First-principles data

When ScPSe2S2 in P-1, no. 2 is calculated with r2SCAN+rVV10, the average partial charge on scandium by Bader partitioning is 1.83 e, the average partial charge on phosphorus by Bader partitioning is 1.07 e, the average partial charge on selenium by Bader partitioning is -0.59 e and the average partial charge on sulfur by Bader partitioning is -0.86 e. We ran r2SCAN+rVV10 on Cs2KAu3As2 in R-3m and found that its average partial charge on cesium by Bader partitioning is 0.72 e, its average partial charge on potassium by Bader partitioning is 0.84 e, its average partial charge on gold by Bader partitioning is -0.41 e and its average partial charge on arsenic by Bader partitioning is -0.52 e. We ran r2SCAN meta-GGA on Au2Al2Bi in I4/mmm, no. 139 and found that its average partial charge on gold by Bader partitioning is -2.09 e, its average partial charge on aluminum by Bader partitioning is 1.86 e and its average partial charge on bismuth by Bader partitioning is 0.46 e. When ordered LaMg0.75Zn0.25 in P4/mmm, no. 123 is calculated with r2SCAN meta-GGA, the average partial charge on lanthanum by Bader partitioning is 0.76 e, the average partial charge on magnesium by Bader partitioning is -0.57 e and the average partial charge on zinc by Bader partitioning is -1.32 e. We ran r2SCAN meta-GGA on RbLi4Ag3F12 in Im-3, no. 204 and found that its average partial charge on rubidium by Bader partitioning is 0.90 e, its average partial charge on lithium by Bader partitioning is 0.92 e, its average partial charge on silver by Bader partitioning is 1.34 e and its average partial charge on fluorine by Bader partitioning is -0.72 e. We ran r2SCAN meta-GGA on AcAg2Zn3 in P6/mmm and found that its average partial charge on actinium by Bader partitioning is 1.60 e, its average partial charge on silver by Bader partitioning is -0.57 e and its average partial charge on zinc by Bader partitioning is -0.15 e. When Sr3Au4Si2 in C2/m, no. 12 is calculated with r2SCAN meta-GGA, the average partial charge on strontium by Bader partitioning is 1.46 e, the average partial charge on gold by Bader partitioning is -1.10 e and the average partial charge on silicon by Bader partitioning is 0.01 e. When Sc(TeO3)Cl in Pnma is calculated with r2SCAN meta-GGA, the average partial charge on scandium by Bader partitioning is 2.15 e, the average partial charge on tellurium by Bader partitioning is 2.40 e, the average partial charge on chlorine by Bader partitioning is -0.76 e and the average partial charge on oxygen by Bader partitioning is -1.26 e. When Sr2MgMoO6 double perovskite in P2_1/c, no. 14 is calculated with r2SCAN meta-GGA, the average partial charge on strontium by Bader partitioning is 1.64 e, the average partial charge on magnesium by Bader partitioning is 1.76 e, the average partial charge on molybdenum by Bader partitioning is 2.87 e and the average partial charge on oxygen by Bader partitioning is -1.32 e. We ran r2SCAN+rVV10 on Sr3GaAs3 in Cmce and found that its average partial charge on strontium by Bader partitioning is 1.43 e, its average partial charge on gallium by Bader partitioning is 0.49 e and its average partial charge on arsenic by Bader partitioning is -1.59 e. When Mg6Ga8Al in R-3, no. 148 is calculated with r2SCAN meta-GGA, the average partial charge on magnesium by Bader partitioning is 1.52 e, the average partial charge on gallium by Bader partitioning is -1.05 e and the average partial charge on aluminum by Bader partitioning is -0.71 e. When Sn2AsSe in I4_1/amd, no. 141 is calculated with r2SCAN+rVV10, the average partial charge on tin by Bader partitioning is 0.82 e, the average partial charge on arsenic by Bader partitioning is -0.76 e and the average partial charge on selenium by Bader partitioning is -0.88 e.